{"formula": "L12 NbIr3", "xc": "SevenNet-l3i5 (machine-learned potential)", "minimum optical phonon frequency ω_min at the Γ point (imaginary modes negative) [cm^-1]": 101.2}
{"formula": "PbCdSnS3", "sg": "P3m1", "xc": "WC", "remark": "doubtful: it includes the strain energy of another functional's geometry", "E_form [eV per atom]": -0.51}